formula  space group  method  result
WMo5Al2  P-4m2  DFT-r2SCAN  shear modulus 134 GPa; modulus of elasticity 338 GPa; negative ratio of transverse to axial strain 0.27; crystallographic density D_x 9.82 g/cc; hydrostatic bulk modulus 241 GPa; A^U 0.18
SnAu₂Ca₂  Immm, #71  DFT-r2SCAN  density of states at the Fermi energy 0.27 per eV per atom
Pb₃Rb₂Cl₈  C2/m, #12  r2SCAN+rVV10  heat of formation -1.67 eV per atom
Na2BaCaBr6  R3  DFT-HSE06  theoretical energy gap 5.73 eV
SnBaOS  Pbcm, #57  r2SCAN+rVV10  atomic volume 25.8 A^3/atom
Mo₂V₂Nb  R3̄m, #166  DFT-r2SCAN  spectral reflectance R(λ) at 450 nm 57 %; spectral reflectance R(λ) at 550 nm 61 %; spectral reflectance R(λ) at 633 nm 63 %; spectral reflectance R(λ) at 650 nm 63 %
Ba4ZnSi3  Pmm2  DFT-r2SCAN  interband ε_2 at 3 eV 11; interband ε_2 at 5 eV 5.6
Zn₂PdMg₃  P4/mmm, #123  DFT-r2SCAN  ρλ along the worst axis 12.7 ×10⁻¹⁶ Ω m²
Ba3Ag4As4  Immm  r2SCAN+rVV10  average Bader volume per Ba atom 25.5 Å³; average Bader volume per Ag atom 20.9 Å³; average Bader volume per As atom 27.1 Å³
Cu₂ZrGe₂  I4/mmm, #139  DFT-r2SCAN  average net Bader charge per Zr atom 1.53 e; average net Bader charge per Cu atom -0.08 e; average net Bader charge per Ge atom -0.69 e
RhPt₂Ge  Fmmm, #69  DFT-r2SCAN  interband ε_2 at 0.5 eV 38; interband ε_2 at 0.75 eV 40; interband ε_2 at 1 eV 43; interband ε_2 at 1.25 eV 40; interband ε_2 at 1.5 eV 39; interband ε_2 at 2 eV 31
Y₅CSe₄  I4/mmm, #139  DFT-r2SCAN  abs. cross section per particle volume (small sphere in water, 400–700 nm) 19 μm²/μm³; abs. cross section per particle volume (small sphere in water, 700–1350 nm) 18 μm²/μm³
PuBaKO₄  I4mm, #107  DFT-r2SCAN  E(VB) − E(VB−1) in the spin channel of the valence-band maximum 0.21 eV
TlCl2  I41/a  r2SCAN+rVV10  second-order elastic constant C16 -4.0 GPa
TiZnN₂  I4̄2d, #122  DFT-r2SCAN  average net Bader charge per Zn atom 1.11 e; average net Bader charge per Ti atom 2.02 e; average net Bader charge per N atom -1.57 e
TiLaRbS₄  P2₁/m, #11  r2SCAN+rVV10  number of 4p electrons per rubidium atom in filled states 6.0; centre of gravity of the occupied Rb 4p states with respect to the top of the valence band -9.72 eV; number of 5d electrons per lanthanum atom in filled states 1.7; number of 4f electrons per lanthanum atom in filled states 0.2; centre of gravity of the occupied La 4f states with respect to the top of the valence band -1.19 eV; number of 3d electrons per titanium atom in filled states 2.7
Ir₂Sr₁₃  P1̄, #2  DFT-r2SCAN  hydrostatic bulk modulus 13.3 GPa
SrPtPuO6  P-31c  DFT-r2SCAN  number of 2p electrons per oxygen atom in filled states 4.7; centre of gravity of the occupied O 2p states with respect to the top of the valence band -3.30 eV
Rb3Ce2UTe6  C2/m  r2SCAN+rVV10  heat of formation -1.53 eV per atom
PdRh₅  P4/mmm, #123  DFT-r2SCAN  CIELAB lightness 92; a* value 1; CIELAB b* 3; CIELAB chroma C* 3
Rh₆MgP₄  P6̄m2, #187  DFT-r2SCAN  CIELAB lightness 73; a* value 3; CIELAB b* -1; CIELAB chroma C* 3
Ca6Ni2In  Immm  DFT-r2SCAN  heat of formation -0.17 eV per atom
PdCuZn2  Pmmn  DFT-r2SCAN  density of states at the Fermi energy 0.31 per eV per atom
LiAgCeCl6  P-31c  r2SCAN+rVV10  centre of gravity of the occupied Cl 3p states with respect to the top of the valence band -2.27 eV
BiSc₂Y₂Sb  I4mm, #107  r2SCAN+rVV10  real part of the dielectric constant at a wavelength of 633 nm 4.3; imaginary part of the relative permittivity at 633 nm 8.0
Cu₄Co₃Hf₂  Fmmm, #69  DFT-r2SCAN  spontaneous magnetization 0.35 T; electron spin polarisation at ε_F -5 %
UO₂(O₂)·4H₂O  C2/c, #15  r2SCAN+rVV10  second-order elastic constant C44 7.2 GPa; second-order elastic constant C55 23.5 GPa; second-order elastic constant C66 9.0 GPa; second-order elastic constant C15 -16.2 GPa; second-order elastic constant C25 -4.4 GPa; second-order elastic constant C35 -17.0 GPa
RbCoSe₂O₈  P1̄, #2  r2SCAN+U  magnetization M 0.33 μ_B/atom
SrIrPdGaSn  P4/nmm  DFT-r2SCAN  hyperbolic window width 0.00 eV; absorptive part ε_2 of the interband dielectric function averaged from 800 to 2500 nm 39
BiAg₂S₃  P1̄, #2  DFT-r2SCAN  second-order elastic constant C11 75.9 GPa; second-order elastic constant C12 41.6 GPa; second-order elastic constant C13 37.0 GPa; second-order elastic constant C22 65.9 GPa; second-order elastic constant C23 26.1 GPa; second-order elastic constant C33 67.8 GPa
ZnRh₂La₂  C2/c, #15  DFT-r2SCAN  K_0 86 GPa
Sn₃Ru₄Zr  I4/mmm, #139  DFT-r2SCAN  shear modulus 86.2 GPa; modulus of elasticity 226 GPa; negative ratio of transverse to axial strain 0.31; crystallographic density D_x 10.7 g/cc; hydrostatic bulk modulus 200 GPa; A^U 0.05